First-principles data

the (10-10) Ni3Cu5In4 surface (No. 164) (film thickness 11.1 Å) was studied in HSE06, where its workfunction equals 4.35 eV.
A (001)-oriented film of Cr2ZrS4 (roughly 11 angstroms thick, using the ordered phase's crystallographic axes) was studied in r2SCAN, where its workfunction equals 4.56 eV.
The (100) surface of HfNi2Cu (I4/mmm) (5.6 Å film) was studied in PBEsol, where its workfunction equals 4.21 eV.
the (010) Hf2TiN surface (No. 71) (film thickness 6.1 Å) was studied in r2SCAN, where its workfunction equals 3.36 eV.
A (0001) film of CoNi3Cu2 (about 12 Å thick, with Pt for the outermost Ni) was studied in r2SCAN, where its workfunction equals 5.49 eV.
Within BEEF-vdW, the (110) Ca2Cr3O8 surface (No. 12) (film thickness 15.3 Å) is found to have a workfunction of 4.57 eV.
The (311) surface of L12 CrPt3 (Pm-3m) (3.5 Å film) was studied in HISS, where its workfunction equals 4.97 eV.
Within LDA, the (11-20) Ba2AuCu surface (No. 160) (film thickness 9.1 Å) is found to have a workfunction of 1.96 eV.
the (10-10) La6In2Al surface (No. 189) (film thickness 21.9 Å) was studied in mBEEF, where its workfunction equals 2.69 eV.
Within r2SCAN, the (100) surface of SrRhPdP2 (I-4m2) (8.3 Å film) is found to have a workfunction of 3.66 eV.
the (001) Ti2Nb3N5 surface (No. 12) (film thickness 9.7 Å) was studied in HSE06, where its workfunction equals 3.10 eV.
Within PBEsol, the (100) ErAgTe2 surface (No. 113) (film thickness 3.5 Å) is found to have a workfunction of 5.04 eV.
Within PBEsol, the (11-20) Mo2AlC surface (No. 160) (film thickness 9.0 Å) is found to have a workfunction of 4.10 eV.
The (001) surface of Ti2TaGe6 (C222) (13.5 Å film) was studied in r2SCAN, where its workfunction equals 4.16 eV.
The (100) surface of Sc3SiSe2 (Immm) (7.6 Å film) was studied in r2SCAN+D3(BJ)-ATM+SOC, where its workfunction equals 3.59 eV.
Within EV93, the (100) Ag7Al surface (No. 139) (film thickness 8.1 Å) is found to have a workfunction of 3.74 eV.